At the HSE06+D3(BJ) level, CdI2-type silicon disulfide (P-3m1) (at a pressure of 3 GPa) shows a calculated smallest direct gap of 2.882 eV.

Experimentally, unstrained BeTe (F-43m) has a smallest direct gap of 4.1 eV (298 K). According to HSE, cubic beryllium telluride (F-43m) (+6.75% [110]/[001] shear strain) has a calculated smallest direct gap of 3.657 eV.

According to HISS+SOC, tetragonal Li<sub>2</sub>Bi<sub>2</sub>O<sub>2</sub>SSe (P4mm) has a calculated smallest direct gap of 2.350 eV.

At the DD-RSH-CAM level, trigonal InAl<sub>3</sub>Sb<sub>2</sub>P<sub>2</sub> (P3m1) (+1% axial strain in the [1-100] direction) shows a calculated smallest direct gap of 0.716 eV.

At the r²SCAN level, trigonal Zn<sub>2</sub>STe (P3m1) (+3% uniaxial deformation along [0001], cell otherwise fixed) shows a calculated smallest direct gap of 0.595 eV.

According to GGA-PBEsol, CaMg2Se3 (Immm) (on the lattice of CaMg2S3) has a calculated smallest direct gap of 2.685 eV.

According to DD-RSH-CAM, trigonal Sr<sub>3</sub>Ti<sub>2</sub>SnO<sub>9</sub> (P-3m1) (-3.6% uniaxial deformation along [11-20], cell otherwise fixed) has a calculated smallest direct gap of 5.805 eV.

According to LDA, rhombohedral Mg<sub>3</sub>Zn<sub>4</sub>S<sub>7</sub> (R3m) (using the Mg<sub>3</sub>Zn<sub>4</sub>Se<sub>7</sub> cell parameters) has a calculated smallest direct gap of 1.403 eV.

According to HSE, monoclinic ZrHf<sub>2</sub>S<sub>2</sub>Se<sub>4</sub> (C2) has a calculated smallest direct gap of 1.967 eV.

According to vdW-DF-C09, rhombohedral Mg<sub>2</sub>Cd<sub>4</sub>ZnTe<sub>7</sub> (R3m) has a calculated smallest direct gap of 0.958 eV.

According to HSE, monoclinic Cs<sub>2</sub>LiAgThO<sub>4</sub> (Cm) has a calculated smallest direct gap of 4.131 eV.

According to GGA-PBEsol, Sr2GeO4 (P21/m) (at 4 GPa) has a calculated smallest direct gap of 3.900 eV.